{"compound": "antipolar o-HfO2 (010) film (Pbca, freestanding, 6 cation layers thick)", "system": "indexing cell 10.0 Å × 5.2 Å × 5.0 Å, H2O uptake of 2 per 50 Å² per side", "method": "r²SCAN+rVV10", "remark": "not checked against measurements", "mean cation–anion bond length in cation layer 1 (numbered from the surface, average of the two faces) [angstrom]": 2.105, "mean cation–anion bond length in cation layer 2 (numbered from the surface, average of the two faces) [angstrom]": 2.129, "mean cation–anion bond length in cation layer 3 (numbered from the surface, average of the two faces) [angstrom]": 2.132}